Simulation summary

formula & case & functional & mean nearest-neighbour distance [angstrom] & out-of-plane distance between the outermost atoms [angstrom] & minimum distance d$_{min}$ from a substitution site to any atom in the rest of the slab [angstrom] \\
\hline
V$_5$GaAl$_2$ & (100) slab, thickness ≈ 9 Å, indexed as {110} in the underlying tetragonal cell, In substituted for the outermost Al & GGA-PBEsol & 2.563 & 8.181 & 2.831 \\